Simulation summary

- CuZnTi(PO4)3 in #161: r2SCAN meta-GGA Vzz(P) 1.70 ×10²¹ V/m², EFG asymmetry parameter η at the P site 0.84
- Sc3Ru3Ga2B in #189: r2SCAN meta-GGA Vzz(Sc) -1.31 ×10²¹ V/m², EFG asymmetry parameter η at the Sc site 0.27, magnitude of e²qQ/h at the Sc site 6.94 MHz, highest zero-field quadrupole resonance frequency of the Sc nuclei 1.48 MHz, Vzz(Ru) -6.05 ×10²¹ V/m², EFG asymmetry parameter η at the Ru site 0.46
- Zr4Co2Ga5 in #10: r2SCAN meta-GGA Vzz(Co) 7.81 ×10²¹ V/m², EFG asymmetry parameter η at the Co site 0.37, magnitude of e²qQ/h at the Co site 79.3 MHz, highest zero-field quadrupole resonance frequency of the Co nuclei 16.8 MHz
- CeEuAgTe3 in #63: r2SCAN+rVV10 Vzz(Ag) 2.12 ×10²¹ V/m², EFG asymmetry parameter η at the Ag site 0.53, Vzz(Eu) -6.17 ×10²¹ V/m², EFG asymmetry parameter η at the Eu site 0.05, magnitude of e²qQ/h at the Eu site 135 MHz, highest zero-field quadrupole resonance frequency of the Eu nuclei 40.4 MHz